Simulation summary

formula  method  remark  κ_min (Cahill-Pohl, 300 K) [W/m·K]  glass-limit thermal conductivity from Cahill's formula for T ≫ ΘD [W/m·K]  vL [km s⁻¹]  transverse sound velocity vt [km s⁻¹]
glassy (Ta2O5)0.65(Sc2O3)0.35  r²SCAN+rVV10  a learned potential made the glass  0.89  0.98  4.68  2.52
glassy (HfO2)0.629(Al2O3)0.143(SiO2)0.149(TiO2)0.08  r²SCAN+rVV10  a learned potential made the glass  1.0  1.1  5.15  2.74
glassy Si0.67Al0.33O0.485N0.9  r²SCAN+rVV10  a learned potential made the glass  1.5  2.2  9.06  5.14
amorphous Sn58Ga35In7 oxide  r²SCAN+rVV10  a learned potential made the glass  1.0  1.1  5.38  2.83
glassy C60B30H10 (mass density 1.807 g cm⁻³)  r²SCAN+rVV10  a learned potential made the glass  1.7  2.7  10.1  5.77
glassy Si0.5Al0.32Hf0.18O0.736N0.736  r²SCAN+rVV10  a learned potential made the glass  1.2  1.5  6.86  3.80
glassy Si0.72Ca0.17Y0.11O1.021N0.503  r²SCAN+rVV10  a learned potential made the glass  1.2  1.4  6.62  3.74
glassy 9.2Na2O-10.9K2O-12.3BaO-8.1Al2O3-2.4SiO2-57.2P2O5 (mol%)  r²SCAN+rVV10  a learned potential made the glass  0.82  0.90  4.43  2.53
glassy B40C26N29H5 (at.%, mass density 2.965 g cm⁻³)  r²SCAN+rVV10  a learned potential made the glass; the glass is under strong stress  1.9  4.8  13.8  8.14
glassy (TiO2)0.471(ZnO)0.325(BaO)0.157(Ta2O5)0.047  r²SCAN+rVV10  a learned potential made the glass  0.92  1.0  5.04  2.57
glassy Ge29As22Se27S22  r²SCAN+rVV10  a learned potential made the glass; its conductivities tend to be high  0.34  0.34  2.65  1.47
glassy Ge40As22Se38  r²SCAN+rVV10  a learned potential made the glass; its conductivities tend to be high  0.39  0.40  2.98  1.65
glassy As5Te49Se46  r²SCAN+rVV10  a learned potential made the glass; its conductivities tend to be high  0.24  0.24  2.13  1.16
glassy (ZnO)0.617(SnO2)0.319(Ga2O3)0.064  r²SCAN+rVV10  a learned potential made the glass  0.94  1.0  4.99  2.53
amorphous Ge30Te40Se30  r²SCAN+rVV10  a learned potential made the glass; its conductivities tend to be high  0.24  0.25  2.19  1.17
glassy Ge25As14Sb17Se44  r²SCAN+rVV10  a learned potential made the glass; its conductivities tend to be high  0.32  0.33  2.60  1.44
amorphous Hf77Si23 oxynitride with 25% N  r²SCAN+rVV10  a learned potential made the glass  0.94  1.1  4.93  2.63
glassy B18C65N17 (mass density 2.546 g cm⁻³)  r²SCAN+rVV10  a learned potential made the glass  1.9  3.8  12.4  7.32
amorphous Ge30Se50Te20  r²SCAN+rVV10  a learned potential made the glass; its conductivities tend to be high  0.26  0.26  2.24  1.22
amorphous Al56Si44 oxynitride with 44% N  r²SCAN+rVV10  a learned potential made the glass  1.5  2.0  8.62  4.88
glassy (HfO2)0.839(La2O3)0.075(SiO2)0.086  r²SCAN+rVV10  a learned potential made the glass  0.84  0.92  4.48  2.33
glassy Si67N33 (at.%, mass density 2.723 g cm⁻³)  r²SCAN+rVV10  a learned potential made the glass  1.3  1.7  8.65  4.92
glassy (ZrO2)0.51(PbO)0.49  r²SCAN+rVV10  a learned potential made the glass  0.55  0.58  3.23  1.80
glassy Si64N9H27 (at.%, mass density 2.093 g cm⁻³)  r²SCAN+rVV10  a learned potential made the glass  1.1  1.3  6.85  3.95
glassy Ge50Sb5Te18Se27  r²SCAN+rVV10  a learned potential made the glass; its conductivities tend to be high  0.34  0.35  2.78  1.53
amorphous Si78Al22 oxynitride with 76% N  r²SCAN+rVV10  a learned potential made the glass  1.5  2.3  9.38  5.46
glassy (Nb2O5)0.348(HfO2)0.435(Ta2O5)0.101(TiO2)0.116  r²SCAN+rVV10  a learned potential made the glass  0.80  0.86  4.15  2.38
amorphous Sb14Te86  r²SCAN+rVV10  a learned potential made the glass; its conductivities tend to be high  0.22  0.22  2.12  1.14
glassy (HfO2)0.88(TeO2)0.12  r²SCAN+rVV10  a learned potential made the glass  0.84  0.92  4.41  2.33
glassy Ge21Si40Te39  r²SCAN+rVV10  a learned potential made the glass; its conductivities tend to be high  0.41  0.42  3.30  1.89
glassy Ge12Te38Se50  r²SCAN+rVV10  a learned potential made the glass; its conductivities tend to be high  0.23  0.24  2.09  1.13
glassy (ZrO2)0.667(La2O3)0.235(BaO)0.099  r²SCAN+rVV10  a learned potential made the glass  0.83  0.92  4.92  2.54